Simulation summary

formula & space group & theory & remark & formation energy [eV/atom] \\
\hline
Ga2Al4Sb5P & P3m1 & LDA & - & -0.16 \\
Mg2Cu3ZnS6 & P2/m & BLYP & doubtful: it includes the strain energy of another functional's geometry & -0.56 \\
cubic MnRh7 & Fm-3m & SevenNet-l3i5 (machine-learned potential) & - & -0.05 \\
cubic Sc2Ti2O7 & Fd-3m & SevenNet-l3i5 (machine-learned potential) & - & -3.18 \\
tetragonal Sc5RhAu4 & P4/mmm & SCAN+rVV10 & - & -1.09 \\
cubic LuCo & Pm-3m & LDA & doubtful: it includes the strain energy of another functional's geometry & -0.21 \\
La6InGa2 & P-62m & vdW-DF3-opt1 & doubtful: it includes the strain energy of another functional's geometry & -0.40 \\
tetragonal LaAu4Zn3 & P4/mmm & PET-OMat-S (machine-learned potential) & - & -0.41 \\
orthorhombic TaCoNiAl5 & Pmm2 & r²SCAN & - & -0.33 \\
orthorhombic Ti3TaCo4Ge4 & Pmm2 & r²SCAN & doubtful: it includes the strain energy of another functional's geometry & -0.25 \\
monoclinic BiHf5N4 & C2/m & TM & doubtful: it includes the strain energy of another functional's geometry & -1.22 \\
Sc6In2CN & P4/mmm & BLYP & - & -0.99 \\
tetragonal LaIrFeB2 & I-4m2 & HSE & - & -0.35 \\
tetragonal CaCo2AsP & I4mm & MACE-MPA-0 (machine-learned potential) & doubtful: it relaxed to a cell whose proportions differ from the given one's by over 8% & -0.74 \\
tetragonal Ti3Co2Cu & P4/mmm & HSE & - & -0.03 \\
tetragonal Ga5As2P3 & I-4m2 & GGA-PBEsol & - & -0.36 \\